DFT results

Q: What does DFT-r2SCAN give for orthorhombic Tm₃Fe₂Ge₃ (#63)?
A: The nearest-neighbour bond length d(Fe–Ge) is 2.40 Å and the nearest-neighbour bond length d(Tm–Ge) is 2.87 Å.